Calculated properties

Calculations on the (101̄0) surface plane of Al₃Ba₃SiGe₂ (R32) (d_slab = 8.7 Å) with r²SCAN+D3(BJ) yield a work function of 3.34 eV.
With BLYP, we obtain for the (001) surface of TiNiGe (Pnma) (3.5 Å film) a work function of 3.53 eV.
Measurements on the (110) surface of Ta (Im-3m) find a work function of 4.8 eV (bcc, single crystal, (110) face, thermionic emission). With LDA, we obtain for the (110) surface plane of bcc Ta (d_slab = 7.0 Å) a work function of 5.01 eV.
Calculations on the (112̄0) surface plane of RuRe (R3̄m) (d_slab = 9.5 Å) with PBEsol+SOC yield a work function of 4.43 eV.
With r2SCAN, we obtain for a cadmium substitutional on bismuth in a sheet of BiSnSbSe₄ (substituted fraction x = 1/4) (remark: doubtful) a work function of 5.75 eV.
With r2SCAN, we obtain for the (101̄0) surface plane of PdMnGe (P6̄2m) (d_slab = 10.2 Å) a work function of 4.48 eV.
Calculations on the (010) surface plane of NiPtSi₂ (Pmc2₁) (d_slab = 11.7 Å) with PBEsol yield a work function of 4.62 eV.
Measurements on SiC (alpha, P63mc) find a work function of 4.6 eV (300 K). Calculations on the (112̄0) surface plane of SiC (R3m) (d_slab = 6.2 Å) with revPBE yield a work function of 4.64 eV.
With PBEsol, we obtain for As substituting for Se in a sheet of NbSe2 (12.5% As) (remark: doubtful) a work function of 5.40 eV.
Calculations on the (110) surface plane of ZrInCN (P4/mmm) (d_slab = 9.3 Å) with PBE yield a work function of 3.54 eV.
Calculations on the (001) surface of YbTe (Fm-3m) (15.6 Å film) with PBEsol yield a work function of 3.19 eV.
With PBEsol, we obtain for the (100) surface plane of NiCuSrAs₂ (I4̄m2) (d_slab = 4.1 Å) a work function of 3.68 eV.
Calculations on the (112̄0) surface plane of AlBaSi (P6̄m2) (d_slab = 6.4 Å) with r2SCAN yield a work function of 3.07 eV.
With PBEsol, we obtain for the (111) surface plane of L12 NiAu₃ (d_slab = 4.6 Å) a work function of 5.48 eV.
Calculations on the (110) surface plane of AlNiReLu (F4̄3m) (d_slab = 8.9 Å) with PBEsol yield a work function of 3.25 eV.
With AM05, we obtain for the (001) surface plane of NiKS₂ (C2/c) (d_slab = 10.2 Å) a work function of 4.57 eV.